Calculated properties

crystal	space group	observed	functional	result
Ag2F8Ni	#2	-	r2SCAN+U	highest magnetic moment on any atom 1.70 μB; magnetisation μ0M 0.00 T; energy change from FM to the most stable non-FM ordering -3.8 meV per magnetic atom
CaF2	#194	CaF2 (CaF2 type, Fm-3m): density = 3.18 g/cm³; CaF2 (Fm-3m): cohesive energy = 1548 kJ/mol, or 5.348 eV per atom	PBE	density ρ 3.34 g/cm³; E_hull (compound itself excluded from the hull) 207 meV/atom; cohesion energy 5.12 eV per atom